Simulation summary

| Formula | Symmetry | System | Theory | Remark | Result |
|---|---|---|---|---|---|
| trigonal HfTaSi2C4 | No. 156 | - | rMS-RPBEl | - | density of electronic states g(E) within roughly 0.2 eV on either side of the Fermi level 0.365 states/eV per atom |
| monoclinic Gd2ZnO4 | No. 12 | - | HISS | - | theoretical widest band gap in the vicinity of the Fermi level 5.304 eV; theoretical energy gap between occupied and unoccupied states 5.304 eV; largest on-site spin moment 6.919 μ_B |
| K2Na2HgAs2 | R-3m | - | PET-MAD-S 1.6 (machine-learned potential) | without LO-TO splitting | ω_max(Γ) 239 cm-1 |
| orthorhombic Y2SSe2 | No. 71 | neutral S_{Se} defect, 35-atom cell | MS-B86bl | - | theoretical widest band gap in the vicinity of the Fermi level 1.504 eV; theoretical energy gap between occupied and unoccupied states 1.504 eV |
| Ca2MgPt2 | - | (100) surface slab, about 9 Å thick, with Sr for the outermost Ca | HSE | doubtful | density of electronic states g(E) within roughly 0.2 eV on either side of the Fermi level 0.412 states/eV per atom |
| ScCoIn5 | P4/mmm | neutral Sc-on-Co antisite, 28-atom cell, from the pure elements | DFT-LDA | doubtful: it includes the strain energy of another functional's geometry | formation energy 0.55 eV |
| hexagonal TiMoCN | No. 186 | P_{N} defect, 1 in 8 | HSE | doubtful: it includes the strain energy of another functional's geometry | substitution energy 2.19 eV |
| orthorhombic CoPdNi4 | No. 65 | - | EAM (force field) | - | arithmetic mean of the Voigt and Reuss shear moduli 66.52 GPa; E_VRH 176.4 GPa; Hill-averaged Poisson ratio 0.326; polycrystalline longitudinal elastic wave velocity vl 5.214 km s⁻¹; transverse acoustic velocity vT in polycrystalline form 2.648 km s⁻¹; Debye temperature from elastic constants 389.5 K |
| cubic Nb2F5 | No. 229 | neutral V_{F} defect (site 2 of 2), 42-atom cell, Nb-rich | OFR2 | doubtful: it includes the strain energy of another functional's geometry | formation energy 1.93 eV |
| hexagonal Nb3V2N5 | No. 187 | neutral v_{Nb} defect (site 1 of 2), 40-atom cell, from the pure elements | GGA-PBEsol | - | formation energy 3.89 eV |
| rhombohedral SrIrNiZn | No. 160 | (11-20) facet, 6.3 Å film | HSEsol | - | E_vac − EF 3.61 eV |
| monoclinic Ga2SeTe2 | No. 9 | (010) facet, 7.0 Å film | HSE | - | average nearest-neighbor distance ⟨dNN⟩ 2.448 Å; z_max − z_min of the slab's atomic positions 5.732 Å; shortest interatomic distance 2.291 Å |
| tetragonal Hf2RuPdBi2 | No. 122 | (010) facet, 4.5 Å film | HISS+SOC | doubtful: it includes the strain energy of another functional's geometry | surface formation energy 1.31 J/m2 |
| hexagonal Ni5Cu | No. 187 | (11-20) facet, 7.4 Å film | GAM | - | E_vac − EF 4.25 eV |
| Ag3Al5 | P2/m | neutral Al vacancy (next to 4 Ag and 8 Al), 32-atom cell, Ag-rich | PET-OMAD-S (machine-learned potential) | - | formation energy 0.52 eV |
| Ni3CuAl4 | Im-3m | neutral Ni vacancy, 32-atom cell | HSE | - | density of electronic states g(E) within roughly 0.4 eV on either side of the Fermi level 0.259 states/eV per atom |